First-principles data

As3Ga2In3Sb2 (Cm), neutral In vacancy defect (Vac_In) (next to 1 As and 3 Sb), 30-atom cell by r2SCAN (remark: doubtful) → net spin magnetization integrated over the cell 1.039 Bohr magnetons
orthorhombic Ag2Se, (100) surface, 4.5 Å film by revPBE → EA 4.00 eV
SrPdPt intermetallic (Imma) by AM05 → average DOS within approximately ±0.4 eV of the Fermi level 0.525 states/eV per atom
HfSSe (P2_1/m), 2D form, 2 layers by r2SCAN+D3(BJ) → EA 5.02 eV
beta-N4Si3, (0001) surface, 5.8 Å film by PBE (remark: doubtful: it includes the strain energy of another functional's geometry) → surface energy per unit area 2.58 J/m^2; vs experiment: N4Si3 (phase not stated): mean surface energy = 1.8 J/m² (clean powder)
hafnium niobium oxide Hf3NbO8 (Pmm2), neutral Hf vacancy defect (Vac_Hf) (site 1 of 2), 24-atom cell by PBE (remark: doubtful) → average DOS within approximately ±0.4 eV of the Fermi level 0.347 states/eV per atom
thorium copper silicide ThCu2Si2 (I4/mmm), neutral Cu self-interstitial (Cu_i), 25-atom cell by r2SCAN → average DOS within approximately ±0.4 eV of the Fermi level 0.290 states/eV per atom
chromium zinc telluride CrZnTe2 (R-3m), (11-20) surface, 3.9 Å film by PBEsol (remark: not the ground state) → magnetic moment 1.00 μ_B/atom
titanium tin selenide TiSnSe4 (P-3m1), neutral Sn-on-Ti antisite defect (Sn_Ti), 24-atom cell, from the pure elements by PBE+D3(BJ) → defect formation enthalpy ΔHf 2.45 eV
indium gallium aluminum phosphide In3GaAlP5 (R3m), (11-20) surface, 6.1 Å film by r2SCAN → calculated direct gap Eg,dir 0.994 eV
As2In3Sb (I-4m2), (100) surface, 8.9 Å film by PW91 → ionisation energy 4.64 eV
CoPt2Ni intermetallic (Pmmm), (110) surface, 4.4 Å film by PBE → mean NN distance 2.565 angstrom, separation of the film's two opposite outermost atomic planes 2.200 angstrom, shortest interatomic distance 2.523 angstrom